Simulation summary

Calculations on Sb_Se (4-fold site) in Te3Se4 (No. 12) (1 of 20 replaced) with HSE06+D3(BJ) yield a calculated highest occupied to lowest unoccupied eigenvalue gap of 0.000 eV. With optPBE-vdW, we obtain for Bi substituting for As in CuGa3As2Te2 (P-4m2) (1 in 8) a calculated highest occupied to lowest unoccupied eigenvalue gap of 0.015 eV. With GGA-PBEsol, we obtain for Re substituting for Sb (next to 6 Se) in Sb2Se2Te (R3m) (12.5% Re) a calculated highest occupied to lowest unoccupied eigenvalue gap of 0.000 eV. With r²SCAN, we obtain for Al substituting for Sn (site 1 of 2) in Sn2Ge9Si (P3m1) (1 in 8) (remark: doubtful: the moment doesn't fit the electron count, so bands are partly filled on this k-mesh) a calculated highest occupied to lowest unoccupied eigenvalue gap of 0.000 eV. With HSE06, we obtain for Co_Ni in FeNiNa2F7 (No. 74) (1 of 4 replaced) (remark: not the ground state) a calculated highest occupied to lowest unoccupied eigenvalue gap of 2.412 eV, a M_tot per cell of 29 Bohr magnetons and a maximum site-projected spin moment of 4.272 Bohr magnetons. Calculations on neutral O_i in ordered HgS0.125Te0.875 (No. 42) (simulation box of 32 atoms) with r²SCAN yield a calculated highest occupied to lowest unoccupied eigenvalue gap of 0.000 eV. Calculations on F_O (site 2 of 3) in InAgSe2O8 (No. 12) (1 of 32 replaced) with RS-DDH yield a calculated highest occupied to lowest unoccupied eigenvalue gap of 2.866 eV, a M_tot per cell of 1 Bohr magnetons and a maximum site-projected spin moment of 0.476 Bohr magnetons. With rMS-RPBEl, we obtain for CaSb (No. 189) a calculated highest occupied to lowest unoccupied eigenvalue gap of 0.000 eV. Calculations on a neutral Ne interstitial in CaInVF6 (P312) (27-atom cell) with HSE06 yield a calculated highest occupied to lowest unoccupied eigenvalue gap of 3.237 eV, a M_tot per cell of 6 Bohr magnetons and a maximum site-projected spin moment of 1.633 Bohr magnetons. With optB86b-vdW, we obtain for Zn_Cd in CdCu2GeS2Te2 (No. 5) (1 of 4 replaced) a calculated highest occupied to lowest unoccupied eigenvalue gap of 0.100 eV. Calculations on In5AlAs6 (P31m) with GGA-PBEsol yield a calculated highest occupied to lowest unoccupied eigenvalue gap of 0.000 eV. With LDA, we obtain for Sn2As2Se5 (No. 164) a calculated highest occupied to lowest unoccupied eigenvalue gap of 0.103 eV. Calculations on Cl substituting for F in LiSrCuF6 (P312) (1 in 18) with DD-RSH-CAM yield a calculated highest occupied to lowest unoccupied eigenvalue gap of 6.170 eV, a M_tot per cell of 6 Bohr magnetons and a maximum site-projected spin moment of 1.620 Bohr magnetons. With r²SCAN, we obtain for neutral Ge_Tl in Cu2Tl2GeTe4 (No. 42) (simulation box of 36 atoms) a calculated highest occupied to lowest unoccupied eigenvalue gap of 0.000 eV. Calculations on Bi_Se (6-fold site) in As4Se3 (tetraarsenic triselenide) (No. 166) (1 of 21 replaced) with r²SCAN+D3(BJ)-ATM yield a calculated highest occupied to lowest unoccupied eigenvalue gap of 0.000 eV. Calculations on Br substituting for Se in Mg4SeTe3 (R3m) (1 in 4) with AM05 yield a calculated highest occupied to lowest unoccupied eigenvalue gap of 0.000 eV. Calculations on neutral N_i in H2HgNCl (No. 51) (simulation box of 40 atoms) with evGW@r²SCAN yield a calculated highest occupied to lowest unoccupied eigenvalue gap of 3.628 eV. With DD-r²SCANH, we obtain for Si_P in H2MnP2O7 (No. 15) (1 of 8 replaced) a calculated highest occupied to lowest unoccupied eigenvalue gap of 3.554 eV, a M_tot per cell of 19 Bohr magnetons and a maximum site-projected spin moment of 4.420 Bohr magnetons. With SOGGA11-X, we obtain for Ni substituting for Tl (site 1 of 2) in RbScTl2Cl6 (R3) (1 in 6) a calculated highest occupied to lowest unoccupied eigenvalue gap of 5.149 eV, a M_tot per cell of 1 Bohr magnetons and a maximum site-projected spin moment of 0.966 Bohr magnetons. With HSE06, we obtain for neutral V_W (4-fold site) in AgBiW2O8 (silver bismuth tungstate) (No. 12) (simulation box of 24 atoms) a calculated highest occupied to lowest unoccupied eigenvalue gap of 1.310 eV, a M_tot per cell of 2 Bohr magnetons and a maximum site-projected spin moment of 0.419 Bohr magnetons. Calculations on Al6Ga2B8CN15 (No. 1) with HSE06 (remark: doubtful) yield a calculated highest occupied to lowest unoccupied eigenvalue gap of 1.266 eV. Calculations on Si_Ga (site 1 of 2) in Ga2AuAgSe4 (No. 82) (1 of 10 replaced) with LDA yield a calculated highest occupied to lowest unoccupied eigenvalue gap of 0.000 eV. Calculations on a neutral Cd-on-Hg antisite (site 2 of 4) in CdHg4S2Se3 (Imm2) (30-atom cell) with GGA-PBEsol yield a calculated highest occupied to lowest unoccupied eigenvalue gap of 0.000 eV. Calculations on As substituting for Se in VCo3Se4 (P-43m) (12.5% As) with revTPSS yield a calculated highest occupied to lowest unoccupied eigenvalue gap of 0.000 eV.